Relaxed structures from a DFT study of these cases:
- a Si vacancy with added 3 H near the interface of pseudomorphic Si0.75Ge0.25 on Si(001)
- a Si vacancy near the interface of pseudomorphic Si0.75Ge0.25 on Si(001)

They can include metastable forms and reference structures, such as a clean host or a free molecule. Learned potentials proposed many of the starting structures, and made any amorphous part.

A periodic cell (Ge30H3Si209, charge +1), relaxed in r2SCAN:
242
Lattice="12.174 0 0 0 12.174 0 0 0 32.9198" pbc="T T T"
Si 7.907 0.596 0.691
Si 11.555 1.852 0.697
Si 3.03 3.03 0.715
Si 6.672 4.283 0.693
Ge 10.335 5.473 0.717
Si 1.821 6.682 0.712
Si 5.461 7.921 0.71
Ge 9.113 9.132 0.716
Ge 0.621 10.306 0.695
Si 4.261 11.562 0.718
Ge 0.009 0.025 2.089
Si 3.655 1.214 2.082
Ge 7.305 2.442 2.084
Si 10.963 3.633 2.107
Si 2.402 4.85 2.064
Si 6.1 6.106 2.058
Si 9.746 7.308 2.12
Si 1.226 8.479 2.11
Si 4.853 9.737 2.089
Si 8.469 10.977 2.089
Ge 4.246 5.496 3.439
Si 7.908 6.709 3.437
Si 1.861 0.609 3.467
Si 5.466 1.797 3.461
Si 9.159 3.029 3.476
Si 0.6 4.274 3.46
Si 11.577 7.894 3.475
Si 3.037 9.134 3.466
Si 6.668 10.352 3.46
Ge 10.305 11.566 3.495
Si 6.089 0.003 4.837
Si 3.612 7.32 4.84
Si 7.296 8.518 4.789
Si 10.974 9.71 4.827
Si 2.466 10.974 4.824
Si 9.722 1.244 4.89
Ge 1.211 2.435 4.866
Ge 4.869 3.626 4.873
Ge 8.532 4.879 4.85
Si 0.005 6.078 4.854
Si 7.89 0.64 6.218
Si 10.383 5.465 6.246
Si 1.824 6.683 6.222
Ge 5.482 7.886 6.2
Ge 9.137 9.08 6.198
Ge 0.622 10.367 6.22
Si 4.263 11.615 6.197
Si 11.538 1.825 6.265
Si 3.032 3.05 6.279
Si 6.708 4.253 6.256
Si 0.005 0.028 7.637
Si 3.661 1.226 7.613
Si 7.308 2.441 7.612
Si 10.963 3.651 7.629
Si 2.433 4.879 7.618
Si 6.085 6.056 7.616
Si 9.727 7.251 7.611
Si 1.214 8.501 7.579
Ge 4.887 9.789 7.594
Ge 8.544 10.977 7.606
Si 1.84 0.631 8.982
Si 5.483 1.857 8.971
Si 9.133 3.031 8.985
Si 0.619 4.268 8.992
Si 4.27 5.449 8.978
Si 7.911 6.65 8.964
Ge 11.561 7.916 8.994
Ge 3.013 9.146 8.992
Si 6.718 10.358 8.992
Si 10.381 11.575 9.014
Si 1.26 2.456 10.348
Si 8.499 4.845 10.339
Ge 6.127 0.033 10.366
Si 9.738 1.215 10.355
Si 4.878 3.652 10.367
Si 0.035 6.078 10.373
Ge 3.668 7.272 10.397
Ge 7.323 8.506 10.362
Si 10.961 9.763 10.399
Si 2.388 10.988 10.365
Ge 11.597 1.798 11.728
Si 3.058 3.063 11.739
Si 6.707 4.256 11.736
Ge 10.331 5.508 11.721
Ge 4.234 11.585 11.749
Si 7.96 0.633 11.776
Si 1.82 6.675 11.78
Si 5.512 7.876 11.78
Si 9.144 9.162 11.763
Si 0.616 10.346 11.756
Si 3.627 1.256 13.125
Si 7.332 2.46 13.119
Si 2.461 4.867 13.134
Si 6.117 6.061 13.135
Si 9.711 7.339 13.121
Si 1.254 8.529 13.107
Si 8.537 10.974 13.136
Si 0.02 12.141 13.146
Ge 10.967 3.659 13.158
Ge 4.891 9.713 13.165
Si 1.843 0.596 14.486
Ge 5.487 1.835 14.513
Si 9.114 3.071 14.527
Si 0.659 4.253 14.502
Si 4.294 5.47 14.499
Si 7.928 6.708 14.518
Ge 11.566 7.949 14.486
Si 3.035 9.111 14.535
Si 6.741 10.37 14.536
Si 10.358 11.564 14.495
Ge 9.726 1.22 15.9
Ge 1.238 2.422 15.907
Si 4.882 3.682 15.911
Si 8.515 4.893 15.898
Ge 0.047 6.081 15.892
Si 3.697 7.286 15.863
Si 7.311 8.523 15.886
Si 10.97 9.78 15.888
Si 2.454 10.971 15.857
Si 6.089 12.159 15.91
Si 0.631 10.401 17.218
Si 7.879 0.605 17.288
Si 11.564 1.823 17.3
Si 3.085 3.051 17.292
Si 6.71 4.274 17.278
Si 10.383 5.443 17.284
Si 1.915 6.679 17.251
Si 5.495 7.925 17.262
Si 9.151 9.185 17.264
Si 4.256 11.559 17.257
Si 9.501 7.233 18.463
Si 1.308 8.558 18.49
Si 3.659 1.207 18.636
Si 7.293 2.44 18.643
Si 6.085 6.096 18.629
Si 4.854 9.738 18.631
Si 12.172 12.17 18.647
Si 10.955 3.631 18.671
Si 2.453 4.864 18.651
Si 8.496 10.973 18.66
H 0.071 8.132 19.188
Si 1.832 0.587 19.999
Si 5.471 1.824 20.008
Si 9.108 3.055 20.013
Si 0.632 4.203 20.012
Si 4.27 5.474 20.021
Si 3.029 9.119 19.997
Si 6.669 10.351 20.005
Si 10.318 11.621 20.006
Si 7.902 6.709 20.061
H 11.689 6.996 20.527
H 11.071 8.715 20.508
Si 6.069 0 21.373
Si 9.711 1.246 21.381
Si 1.221 2.39 21.374
Si 4.859 3.642 21.376
Si 8.507 4.86 21.389
Si 12.165 5.934 21.441
Si 3.627 7.295 21.364
Si 7.269 8.547 21.39
Si 10.845 9.851 21.433
Si 2.417 10.937 21.36
Si 7.891 0.605 22.739
Si 11.552 1.819 22.735
Si 3.031 3.035 22.735
Si 6.675 4.255 22.742
Si 1.809 6.684 22.735
Si 5.445 7.908 22.736
Si 0.586 10.336 22.723
Si 4.239 11.557 22.728
Si 10.317 5.437 22.781
Si 9.073 9.148 22.783
Si 3.634 1.208 24.094
Si 7.286 2.428 24.102
Si 10.933 3.62 24.128
Si 2.419 4.86 24.097
Si 6.067 6.084 24.096
Si 9.721 7.3 24.102
Si 1.187 8.512 24.087
Si 4.846 9.737 24.095
Si 8.478 10.969 24.132
Si 12.152 12.162 24.093
Si 3.018 9.126 25.448
Si 1.805 0.604 25.453
Si 5.457 1.817 25.457
Si 9.105 3.02 25.476
Si 0.594 4.255 25.462
Si 4.244 5.471 25.457
Si 7.895 6.689 25.458
Si 11.546 7.907 25.461
Si 6.658 10.347 25.476
Si 10.329 11.56 25.465
Si 9.721 1.204 26.836
Si 1.202 2.429 26.82
Si 4.852 3.645 26.816
Si 8.502 4.86 26.82
Si 12.157 6.081 26.821
Si 3.632 7.301 26.809
Si 7.287 8.515 26.819
Si 10.94 9.734 26.821
Si 2.414 10.953 26.812
Si 6.058 12.173 26.83
Si 7.89 0.597 28.186
Si 11.553 1.824 28.184
Si 3.03 3.039 28.178
Si 6.676 4.251 28.179
Si 10.329 5.469 28.177
Si 1.812 6.694 28.175
Si 5.46 7.904 28.17
Si 9.113 9.126 28.179
Si 0.595 10.344 28.176
Si 4.234 11.562 28.184
Si 3.635 1.217 29.544
Si 7.285 2.427 29.542
Si 10.943 3.65 29.546
Si 2.423 4.869 29.534
Si 6.064 6.079 29.534
Si 9.72 7.296 29.533
Si 1.208 8.521 29.536
Si 4.857 9.73 29.529
Si 8.506 10.95 29.544
Si 12.166 12.171 29.538
Si 1.814 0.606 30.904
Si 5.461 1.822 30.909
Si 9.113 3.035 30.899
Si 0.604 4.262 30.897
Si 4.243 5.475 30.904
Si 7.89 6.692 30.888
Si 11.552 7.904 30.884
Si 3.041 9.121 30.895
Si 6.677 10.342 30.896
Si 10.339 11.568 30.893
Si 8.486 4.864 32.243
Si 7.266 8.51 32.248
Si 10.945 9.732 32.227
Si 2.463 10.957 32.246
Si 9.733 1.215 32.264
Si 1.209 2.436 32.261
Si 4.847 3.65 32.269
Si 0.009 6.095 32.251
Si 3.64 7.301 32.271
Si 6.077 12.167 32.264

A periodic cell (Ge30H3Si209, charge +1), relaxed in r2SCAN:
242
Lattice="12.174 0 0 0 12.174 0 0 0 32.9198" pbc="T T T"
Si 7.914 0.606 0.696
Si 11.561 1.861 0.701
Si 3.037 3.039 0.719
Si 6.681 4.293 0.699
Ge 10.344 5.482 0.722
Si 1.83 6.692 0.717
Si 5.471 7.934 0.714
Ge 9.122 9.142 0.72
Ge 0.628 10.316 0.699
Si 4.268 11.571 0.723
Ge 0.012 0.031 2.094
Si 3.659 1.221 2.087
Ge 7.31 2.449 2.089
Si 10.968 3.639 2.112
Si 2.407 4.856 2.068
Si 6.106 6.114 2.062
Si 9.751 7.315 2.124
Si 1.23 8.486 2.114
Si 4.858 9.744 2.094
Si 8.473 10.984 2.093
Ge 4.251 5.498 3.443
Si 7.913 6.712 3.442
Si 1.864 0.611 3.471
Si 5.471 1.799 3.465
Si 9.164 3.032 3.481
Si 0.605 4.276 3.464
Si 11.582 7.896 3.479
Si 3.041 9.136 3.47
Si 6.673 10.354 3.465
Ge 10.308 11.569 3.5
Si 6.09 0.003 4.842
Si 3.613 7.318 4.843
Si 7.297 8.517 4.794
Si 10.975 9.71 4.831
Si 2.467 10.973 4.827
Si 9.723 1.244 4.895
Ge 1.212 2.434 4.87
Ge 4.871 3.626 4.878
Ge 8.534 4.879 4.856
Si 0.006 6.077 4.858
Si 7.891 0.636 6.222
Si 1.825 6.678 6.225
Ge 5.482 7.879 6.204
Ge 9.138 9.076 6.203
Ge 0.622 10.362 6.223
Si 4.264 11.61 6.201
Si 11.539 1.821 6.269
Si 3.034 3.045 6.283
Si 6.71 4.248 6.262
Si 10.385 5.461 6.251
Si 0.003 0.021 7.64
Si 3.659 1.219 7.617
Si 7.307 2.433 7.618
Si 10.963 3.644 7.635
Si 2.432 4.871 7.622
Si 6.083 6.048 7.623
Si 9.726 7.244 7.616
Si 1.211 8.493 7.581
Ge 4.884 9.778 7.596
Ge 8.542 10.97 7.61
Si 1.838 0.619 8.985
Si 5.481 1.844 8.975
Si 9.133 3.019 8.991
Si 0.618 4.255 8.998
Si 4.265 5.436 8.984
Si 7.909 6.64 8.97
Ge 11.559 7.905 8.998
Ge 3.01 9.134 8.995
Si 6.714 10.343 8.992
Si 10.38 11.564 9.018
Si 8.495 4.831 10.344
Ge 6.121 0.011 10.365
Si 9.737 1.199 10.362
Si 1.257 2.439 10.354
Si 4.871 3.634 10.374
Si 0.031 6.065 10.379
Ge 3.663 7.259 10.4
Ge 7.32 8.494 10.368
Si 10.958 9.75 10.404
Si 2.383 10.975 10.368
Ge 11.595 1.779 11.738
Si 6.698 4.238 11.736
Ge 10.326 5.493 11.726
Si 7.955 0.604 11.773
Si 3.051 3.039 11.75
Si 1.815 6.659 11.784
Si 5.504 7.862 11.78
Si 9.143 9.144 11.769
Si 0.612 10.329 11.761
Ge 4.228 11.566 11.752
Si 3.619 1.225 13.139
Si 7.322 2.427 13.104
Si 2.453 4.848 13.138
Si 6.11 6.046 13.132
Si 9.705 7.32 13.129
Si 1.247 8.511 13.113
Si 8.537 10.952 13.147
Ge 10.961 3.641 13.164
Ge 4.889 9.7 13.169
Si 0.015 12.117 13.158
Si 1.835 0.557 14.508
Ge 5.484 1.811 14.513
Si 9.092 3.036 14.507
Si 0.651 4.24 14.511
Si 4.286 5.453 14.495
Si 7.911 6.685 14.51
Ge 11.562 7.929 14.494
Si 3.029 9.094 14.534
Si 6.738 10.34 14.541
Si 10.361 11.531 14.515
Ge 9.722 1.199 15.898
Ge 1.232 2.4 15.908
Si 4.877 3.662 15.903
Si 8.498 4.845 15.862
Ge 0.022 6.057 15.911
Si 3.694 7.272 15.859
Si 7.327 8.505 15.895
Si 10.959 9.742 15.921
Si 2.444 10.928 15.891
Si 6.096 12.137 15.912
Si 10.307 5.41 17.232
Si 1.908 6.672 17.244
Si 7.891 0.575 17.298
Si 11.562 1.798 17.302
Si 3.081 3.032 17.283
Si 6.696 4.256 17.264
Si 5.492 7.908 17.251
Si 9.143 9.109 17.276
Si 0.621 10.34 17.267
Si 4.264 11.544 17.26
Si 3.673 1.202 18.632
Si 7.296 2.424 18.632
Si 10.922 3.624 18.635
Si 2.46 4.86 18.633
Si 6.057 6.074 18.624
Si 9.626 7.196 18.571
Si 1.384 8.522 18.565
Si 4.915 9.741 18.627
Si 8.539 10.931 18.653
Si 0.013 12.148 18.653
H 10.77 7.414 19.487
H 0.325 8.022 19.473
Si 0.601 4.255 19.947
Si 1.839 0.615 19.991
Si 5.481 1.822 20.006
Si 9.113 3.025 20.008
Si 4.256 5.472 20.008
Si 7.853 6.68 20.002
Si 3.107 9.163 20.002
Si 6.715 10.35 20.009
Si 10.358 11.553 20.011
H 11.34 8.601 20.791
Si 6.094 0.001 21.369
Si 9.734 1.206 21.37
Si 1.22 2.433 21.374
Si 4.874 3.652 21.366
Si 8.492 4.857 21.35
Si 3.677 7.318 21.353
Si 7.303 8.525 21.371
Si 2.444 10.972 21.373
Si 10.928 9.828 21.511
Si 0.081 5.841 21.556
Si 7.909 0.613 22.739
Si 11.557 1.843 22.723
Si 3.043 3.062 22.724
Si 6.687 4.264 22.74
Si 10.287 5.511 22.733
Si 1.852 6.76 22.736
Si 5.482 7.926 22.74
Si 4.264 11.582 22.732
Si 9.086 9.16 22.781
Si 0.63 10.407 22.774
Si 0.007 0.045 24.125
Si 3.651 1.234 24.095
Si 7.3 2.441 24.096
Si 10.96 3.66 24.096
Si 2.433 4.874 24.097
Si 6.088 6.098 24.095
Si 9.728 7.335 24.12
Si 1.208 8.559 24.119
Si 4.866 9.755 24.097
Si 8.493 10.982 24.132
Si 1.832 0.647 25.472
Si 5.473 1.842 25.458
Si 9.117 3.062 25.457
Si 0.602 4.291 25.457
Si 4.262 5.503 25.456
Si 7.904 6.705 25.469
Si 11.56 7.932 25.471
Si 3.046 9.152 25.464
Si 6.673 10.368 25.479
Si 10.343 11.587 25.464
Si 6.07 0.02 26.831
Si 9.741 1.238 26.824
Si 1.219 2.466 26.829
Si 4.863 3.666 26.816
Si 8.515 4.88 26.826
Si 12.169 6.107 26.829
Si 3.651 7.323 26.821
Si 7.3 8.537 26.824
Si 10.953 9.762 26.827
Si 2.432 10.98 26.821
Si 7.904 0.629 28.179
Si 11.565 1.851 28.185
Si 3.045 3.069 28.186
Si 6.686 4.273 28.182
Si 10.341 5.489 28.183
Si 1.827 6.715 28.182
Si 5.477 7.924 28.18
Si 9.126 9.148 28.182
Si 0.609 10.367 28.18
Si 4.25 11.585 28.191
Si 0.003 0.018 29.539
Si 3.646 1.238 29.549
Si 7.293 2.446 29.545
Si 2.436 4.892 29.545
Si 6.077 6.097 29.541
Si 9.732 7.316 29.537
Si 1.219 8.541 29.541
Si 4.869 9.75 29.535
Si 8.519 10.977 29.541
Si 10.954 3.67 29.552
Si 1.823 0.624 30.907
Si 5.471 1.839 30.914
Si 9.121 3.052 30.903
Si 0.614 4.277 30.904
Si 4.256 5.493 30.913
Si 7.902 6.708 30.894
Si 11.563 7.921 30.888
Si 3.052 9.137 30.901
Si 6.69 10.363 30.897
Si 10.35 11.586 30.894
Si 8.494 4.878 32.249
Si 7.276 8.527 32.25
Si 10.952 9.747 32.229
Si 6.084 0.007 32.268
Si 9.74 1.229 32.268
Si 1.217 2.449 32.266
Si 4.856 3.664 32.275
Si 0.018 6.109 32.256
Si 3.649 7.316 32.278
Si 2.47 10.971 32.25

A periodic cell (Ge30H3Si209, charge +1), relaxed in r2SCAN:
242
Lattice="12.174 0 0 0 12.174 0 0 0 32.9198" pbc="T T T"
Si 7.919 0.595 0.697
Si 11.569 1.848 0.702
Si 3.042 3.027 0.718
Si 6.685 4.282 0.698
Ge 10.348 5.47 0.722
Si 1.832 6.679 0.715
Si 5.472 7.918 0.714
Ge 9.125 9.13 0.722
Ge 0.632 10.304 0.7
Si 4.272 11.56 0.723
Ge 0.016 0.021 2.095
Si 3.662 1.212 2.087
Ge 7.313 2.44 2.089
Si 10.972 3.63 2.111
Si 2.41 4.847 2.067
Si 6.109 6.104 2.063
Si 9.754 7.306 2.124
Si 1.233 8.476 2.113
Si 4.86 9.734 2.092
Si 8.476 10.975 2.094
Ge 4.251 5.497 3.443
Si 7.914 6.711 3.442
Si 1.866 0.61 3.472
Si 5.472 1.798 3.465
Si 9.165 3.031 3.48
Si 0.605 4.275 3.464
Si 11.583 7.895 3.479
Si 3.042 9.135 3.47
Si 6.673 10.353 3.465
Ge 10.309 11.569 3.501
Si 6.089 0.004 4.841
Si 3.614 7.32 4.843
Si 7.298 8.519 4.793
Si 10.975 9.712 4.831
Si 2.467 10.975 4.828
Si 9.721 1.246 4.894
Ge 1.211 2.436 4.87
Ge 4.871 3.628 4.878
Ge 8.534 4.88 4.855
Si 0.006 6.079 4.858
Si 7.888 0.645 6.223
Si 1.823 6.688 6.225
Ge 5.481 7.89 6.205
Ge 9.137 9.087 6.204
Ge 0.62 10.373 6.224
Si 4.261 11.619 6.202
Si 11.535 1.832 6.269
Si 3.031 3.054 6.282
Si 6.708 4.259 6.261
Si 10.383 5.471 6.25
Si 12.171 0.035 7.639
Si 3.655 1.231 7.617
Si 7.303 2.446 7.617
Si 10.958 3.658 7.635
Si 2.429 4.884 7.62
Si 6.082 6.061 7.621
Si 9.724 7.256 7.616
Si 1.208 8.505 7.581
Ge 4.882 9.791 7.598
Ge 8.539 10.983 7.612
Si 1.83 0.642 8.983
Si 5.475 1.865 8.975
Si 9.125 3.041 8.991
Si 0.612 4.277 8.996
Si 4.262 5.457 8.98
Si 7.905 6.659 8.97
Ge 11.555 7.926 8.998
Ge 3.005 9.154 8.995
Si 6.711 10.365 8.996
Si 10.374 11.586 9.02
Si 8.486 4.855 10.348
Ge 6.116 0.038 10.368
Si 9.729 1.226 10.362
Si 1.25 2.466 10.353
Si 4.866 3.66 10.372
Si 0.024 6.087 10.378
Ge 3.657 7.279 10.399
Ge 7.314 8.514 10.368
Si 10.95 9.773 10.404
Si 2.372 10.999 10.362
Ge 11.587 1.815 11.738
Si 3.043 3.078 11.746
Si 6.686 4.27 11.743
Ge 10.319 5.522 11.727
Ge 4.214 11.597 11.744
Si 7.948 0.644 11.779
Si 1.807 6.688 11.783
Si 5.497 7.887 11.78
Si 9.134 9.174 11.77
Si 0.604 10.358 11.76
Si 3.615 1.266 13.124
Si 7.319 2.47 13.12
Si 2.442 4.883 13.143
Si 6.092 6.076 13.144
Si 9.694 7.35 13.129
Si 1.236 8.54 13.112
Si 8.525 10.987 13.141
Ge 10.954 3.677 13.171
Ge 4.868 9.73 13.154
Si 0.007 12.153 13.151
Si 1.832 0.609 14.489
Ge 5.471 1.849 14.513
Si 9.091 3.09 14.53
Si 0.641 4.281 14.52
Si 4.262 5.494 14.515
Si 7.902 6.715 14.512
Ge 11.551 7.962 14.494
Si 3.019 9.123 14.533
Si 6.711 10.382 14.518
Si 10.351 11.573 14.506
Ge 9.719 1.239 15.9
Ge 1.228 2.439 15.907
Si 4.864 3.696 15.91
Si 8.506 4.906 15.901
Ge 0.009 6.101 15.925
Si 3.653 7.311 15.892
Si 7.282 8.547 15.858
Si 10.945 9.786 15.906
Si 2.449 10.984 15.856
Si 6.082 12.17 15.905
Si 9.09 9.161 17.219
Si 0.629 10.412 17.215
Si 7.877 0.616 17.287
Si 11.555 1.858 17.303
Si 3.068 3.073 17.294
Si 6.689 4.286 17.267
Si 10.319 5.488 17.289
Si 1.861 6.719 17.295
Si 5.479 7.929 17.25
Si 4.256 11.573 17.257
Si 0.027 0.027 18.63
Si 3.666 1.229 18.631
Si 7.288 2.453 18.633
Si 6.042 6.092 18.63
Si 9.581 7.32 18.573
Si 1.343 8.635 18.561
Si 4.9 9.758 18.622
Si 8.503 10.959 18.625
Si 10.938 3.678 18.661
Si 2.425 4.886 18.66
H 10.633 7.813 19.493
H 0.197 8.37 19.457
Si 10.355 11.571 19.949
Si 1.843 0.627 20
Si 5.48 1.831 20.006
Si 9.116 3.04 19.999
Si 0.598 4.274 20.013
Si 4.247 5.476 20.014
Si 7.85 6.675 20.001
Si 3.105 9.155 20.002
Si 6.706 10.354 20.003
H 11.799 7.228 20.79
Si 6.089 0.001 21.363
Si 9.736 1.219 21.375
Si 1.223 2.444 21.367
Si 4.869 3.651 21.372
Si 8.515 4.863 21.372
Si 3.653 7.306 21.369
Si 7.279 8.514 21.358
Si 2.465 10.974 21.352
Si 0.032 6 21.512
Si 10.878 9.977 21.548
Si 7.916 0.592 22.727
Si 11.575 1.811 22.722
Si 3.05 3.038 22.736
Si 6.697 4.249 22.735
Si 5.474 7.904 22.741
Si 9.106 9.076 22.739
Si 0.669 10.317 22.731
Si 4.274 11.565 22.738
Si 10.328 5.425 22.773
Si 1.873 6.67 22.782
Si 3.659 1.213 24.095
Si 7.308 2.421 24.096
Si 10.95 3.611 24.124
Si 2.465 4.846 24.128
Si 6.092 6.076 24.098
Si 9.749 7.272 24.117
Si 1.229 8.495 24.12
Si 4.869 9.732 24.095
Si 8.522 10.954 24.104
Si 12.17 12.167 24.094
Si 1.839 0.593 25.455
Si 5.485 1.812 25.458
Si 9.127 3.008 25.473
Si 0.616 4.244 25.461
Si 4.284 5.46 25.477
Si 7.913 6.678 25.466
Si 11.57 7.897 25.47
Si 3.054 9.125 25.468
Si 6.693 10.326 25.461
Si 10.356 11.541 25.459
Si 9.741 1.192 26.833
Si 1.219 2.42 26.82
Si 4.886 3.633 26.829
Si 8.525 4.848 26.823
Si 0.006 6.068 26.826
Si 3.66 7.291 26.821
Si 7.309 8.506 26.825
Si 10.963 9.723 26.828
Si 2.442 10.949 26.825
Si 6.093 12.163 26.82
Si 7.913 0.587 28.187
Si 11.572 1.812 28.184
Si 3.054 3.027 28.178
Si 6.704 4.242 28.19
Si 10.35 5.459 28.181
Si 1.834 6.685 28.179
Si 5.483 7.898 28.181
Si 9.134 9.119 28.184
Si 0.617 10.337 28.181
Si 4.267 11.556 28.184
Si 3.659 1.21 29.547
Si 7.308 2.417 29.549
Si 10.961 3.639 29.548
Si 2.441 4.858 29.535
Si 6.086 6.072 29.541
Si 9.739 7.287 29.537
Si 1.226 8.512 29.54
Si 4.877 9.725 29.536
Si 8.524 10.943 29.55
Si 0.01 12.162 29.542
Si 1.834 0.599 30.905
Si 5.481 1.818 30.914
Si 9.132 3.028 30.905
Si 0.621 4.254 30.9
Si 4.261 5.468 30.906
Si 7.908 6.687 30.895
Si 11.568 7.898 30.888
Si 3.057 9.117 30.899
Si 6.694 10.338 30.903
Si 10.356 11.563 30.898
Si 8.501 4.858 32.248
Si 10.957 9.726 32.231
Si 9.748 1.209 32.271
Si 1.225 2.429 32.264
Si 4.862 3.646 32.274
Si 0.023 6.088 32.254
Si 3.653 7.295 32.273
Si 7.28 8.506 32.254
Si 2.476 10.952 32.251
Si 6.09 12.163 32.27
